Task: estimate the OFR2 result for BaCaIrZn6 [P3m1].
Answer: mean density of states in a window of roughly ±0.4 eV centred on E_F 0.456 states/eV per atom

Q: What does BLYP give for ordered Hf0.2Zr0.8N [I4/mmm]?
A: The mean density of states in a window of roughly ±0.4 eV centred on E_F is 0.343 states/eV per atom.

Q: What does r²SCAN+SOC give for a neutral Pt-on-Al antisite defect (site 2 of 2) in Al3NbPt12 [P4/mmm] (supercell size: 32 atoms)?
A: The mean density of states in a window of roughly ±0.4 eV centred on E_F is 0.581 states/eV per atom.

Q: What does r²SCAN give for a neutral Si-on-Ge antisite defect (site 4 of 7) in CGe7Si4 [Cm] (supercell size: 36 atoms)?
A: The mean density of states in a window of roughly ±0.4 eV centred on E_F is 0.066 states/eV per atom.

Q: What does SOGGA11 give for Ag substituting for Si (next to 3 Co and 6 Ti) in TiCoSi [P-62m] (1 in 9) (remark: doubtful: the average over energy may be far from the value at the Fermi level itself, and can even change the other way)?
A: The mean density of states in a window of roughly ±0.4 eV centred on E_F is 0.762 states/eV per atom.

Task: estimate the r²SCAN result for a Bi-on-S substitution in AsCu3S4 [I-42m] (1 out of 16).
Answer: mean density of states in a window of roughly ±0.4 eV centred on E_F 0.278 states/eV per atom

Q: What does LDA give for a neutral Ga-on-Y antisite defect in GaScY [P4/nmm] (supercell size: 24 atoms)?
A: The mean density of states in a window of roughly ±0.4 eV centred on E_F is 1.152 states/eV per atom.

Task: estimate the optB88-vdW result for a Cd-on-Cu substitution (next to 8 Al and 3 Ni) in Al9Cu4Ni2 [P-3m1] (1 out of 12).
Answer: mean density of states in a window of roughly ±0.4 eV centred on E_F 0.244 states/eV per atom